crystal; system; method; remark; adsorption energy for molecular (undissociated) adsorption, negative if favorable [eV]
clean TiN(100) surface; "MoCl5 adsorbed on a full inhibitor layer of butanoic acid (bound by nPrCOOH → C4H7O2* + ½ H2; 5.6 per nm²), 1.78 nm² periodic slab model"; r2SCAN+rVV10; "not checked against measurements; the adsorbed precursor is ionized, so this holds only at about one per cell"; -1.82
OH-terminated amorphous HfO2 (6.7 OH nm⁻²); "(cyclopentadienyl)tris(dimethylamido)hafnium adsorbed on a full inhibitor layer of 1-octanethiol (bound by OctSH + OH* → C8H17S* + H2O; 4.2 per nm²), less one molecule per cell,, 1.19 nm² periodic slab model"; ωB97M-V//r2SCAN+rVV10; "not checked against measurements; one patch of a glass that a learned potential made"; -1.09
clean Ru(0001) surface; "RuO4 adsorbed on a full inhibitor layer of butanoic acid (bound by nPrCOOH → C4H7O2* + ½ H2; 6.3 per nm²), less one molecule per cell,, 1.57 nm² periodic slab model"; r2SCAN+rVV10; "not checked against measurements; it binds more strongly between the inhibitors; the adsorbed precursor is ionized, so this holds only at about one per cell"; -1.02
β-Si3N4(0001) with 6.0 OH and 6.0 NH per nm², carrying the product of O-H* + Ru(PhEt)(Et-chd) → O-Ru(PhEt)(Et-chd·H)*; H2 adsorbed, 1.50 nm² periodic slab model; optB88-vdW//r2SCAN+rVV10; "not checked against measurements; the slab has a lower form"; -0.13
clean W(110) surface; "dimethylbis(methylcyclopentadienyl)hafnium adsorbed on a full inhibitor layer of butanethiol (bound by BuSH → C4H9S* + ½ H2; 6.1 per nm²), 1.48 nm² periodic slab model"; r2SCAN+rVV10; not checked against measurements; -0.51
OH-terminated amorphous Al2O3 (7.2 OH nm⁻²); "trimethylindium adsorbed on a full inhibitor layer of (dimethylamino)trimethylsilane (bound by SiMe3(NMe2) + H* → SiC3H9* + C2H7N; 2.7 per nm²), 1.11 nm² periodic slab model"; optB88-vdW//r2SCAN+rVV10; "not checked against measurements; one patch of a glass that a learned potential made; the slab has a lower form"; -0.83
clean Cu(111) surface; "(2,4-dimethylpentadienyl)(ethylcyclopentadienyl)ruthenium adsorbed on a full inhibitor layer of 3-hexyne (bound by hexyne → C6H9* + ½ H2; 2.7 per nm²), 1.48 nm² periodic slab model"; rev-vdW-DF2//r2SCAN+rVV10; not checked against measurements; -0.57
hydroxylated (0001) face of hexagonal wurtzite ZnO with OH in bridging positions at 5.6 groups per nm²; "MoCl5 adsorbed on a full inhibitor layer of aniline (bound by aniline + OH* → C6H6N* + H2O; 4.9 per nm²), less one molecule per cell,, 1.44 nm² periodic slab model"; rev-vdW-DF2//r2SCAN+rVV10; "not checked against measurements; the adsorbed precursor is ionized, so this holds only at about one per cell; the polar slab has an unscreened field"; -0.83